Calculated properties

Within M06-SX, tetragonal Cd4Na2KCsP4 (I4mm, No. 107) is found to have a theoretical direct gap Eg,dir of 0.877 eV.

Within mTASK, tetragonal V2Ag3LiK2O8 (P-4, No. 81) is found to have a theoretical direct gap Eg,dir of 2.453 eV.

Within CAM-B3LYP, monoclinic In2S3 (Cc, No. 9) (-1.5% strain applied along the [010] axis) is found to have a theoretical direct gap Eg,dir of 5.390 eV. As measured, unstrained In2S3 (β, tetragonal, spinel type, I41/amd) has a smallest direct gap of 2.03 eV.

Within r2SCAN, rhombohedral Mg2Cd3SSe4 (R3m, No. 160) is found to have a theoretical direct gap Eg,dir of 1.515 eV.

Within r²SCAN+D3(BJ), monoclinic C3H3IN2O3 (P21/m, No. 11) (external pressure of 1.5 GPa) is found to have a theoretical direct gap Eg,dir of 2.786 eV.

Within r²SCANh, tetragonal Ac2ZnO4 (I4/mmm, No. 139) ((001) in-plane biaxial strain of -1%) is found to have a theoretical direct gap Eg,dir of 4.200 eV.

PbZn5S4Se2 (P3m1) was studied in HSE06, where its theoretical direct gap Eg,dir equals 1.769 eV.

Within HSE06, monoclinic PbSr2O2S2 (C2/m, No. 12) is found to have a theoretical direct gap Eg,dir of 2.381 eV.

Within evGW0@PBEsol, wurtzite-kesterite ZnCu2SiS4 ((001) in-plane biaxial strain of -1.5%) is found to have a theoretical direct gap Eg,dir of 2.819 eV. In experiments on unstrained ZnCu2SiS4 (wurtz-stannite, Pmn21), the smallest direct gap is 3.32 eV (300 K).

triclinic C16H12N2O8PtS4 (P-1, No. 2) (external pressure of 6 GPa) was studied in HISS+SOC, where its theoretical direct gap Eg,dir equals 2.305 eV.

monoclinic HgPb2O2Cl2 (C2/m, No. 12) (biaxially strained by +2.4% in the (010) plane, cell otherwise fixed) was studied in HSE06, where its theoretical direct gap Eg,dir equals 3.685 eV and its optical transition energy (median) equals 7.377 eV.

Within GW (G0W0 from HSE06), hexagonal GeC (P63/mmc, No. 194) is found to have a theoretical direct gap Eg,dir of 1.192 eV.